Calculated properties

La3CdAlS7 in P63 was studied in r2SCAN meta-GGA (remark: signs depend on the cell's orientation), where its piezoelectric strain coefficient (d14) equals -0.2 pC/N, its piezoelectric strain coefficient (d15) equals 2.5 pC/N, its piezoelectric strain coefficient (d31) equals 18.4 pC/N and its piezoelectric strain coefficient (d33) equals -53.8 pC/N. Within r2SCAN+U and HSE06, GaSnMoO6 in P4_2nm, no. 102 (remark: signs depend on the cell's orientation) is found to have a piezoelectric strain coefficient (d15) of -2.3 pC/N, a piezoelectric strain coefficient (d31) of -0.1 pC/N and a piezoelectric strain coefficient (d33) of -0.3 pC/N.